Simulation summary

V_Se-v_Se in zinc-blende ZnSe was studied in HSE (remark: shallow levels aren't counted), where its highest thermodynamically stable charge state equals 4 e and its minimum stable defect charge q equals 0 e.